First-principles data

Calculations on Fd-3m YNi2(111) on I4/mmm BaO2(110) with r2SCAN+rVV10 (remark: this method failed a lab check: work of separation) yield a work of separation of 4.14 J/m².

Calculations on platinum contact on GaN, Pt(311)/GaN(10-10), with oxygen on the nitrogen site at the interface (2.02×10¹⁴/cm²) with r²SCAN (remark: a lone dopant may differ; an idealized interface; this method failed its lab check on Si and Ge) yield a shift of the electron barrier (doped less clean) of -0.52 eV.

With r2SCAN+rVV10, we obtain for Pm-3m PrHg(110) deposited on Cmcm silver copper sulfide (010) (remark: this method failed a lab check: work of separation) a work of separation of 1.83 J/m².

With r2SCAN+rVV10 with HSE06 band edges, we obtain for 1L gallium telluride/vanadium ditelluride (remark: this method failed a lab check: a barrier's change between two contacts, against spectra) an electron barrier of 1.214 eV and a hole barrier of 0.908 eV.